DFT results

| compound | symmetry | case | theory | work function [eV] |
|---|---|---|---|---|
| Au6CuIn2 | P42/mnm | (001) slab, 6.0 Å film | DFT-HSE06 | 4.5 |